orthorhombic Br3F (Cmc21, no. 36), at a pressure of 6 GPa by DFT (LDA) => volume 20 Å³ per atom
Cu2InAlS3Se (P1) by PBEsol0+SOC => volume 20 Å³ per atom